DFT results

According to HSE, GST124 (GeSb2Te4) (R3m, rhombohedral) (under biaxial strain of +2% in the (0001) plane, other dimensions fixed) has a calculated smallest direct gap of 0.433 eV.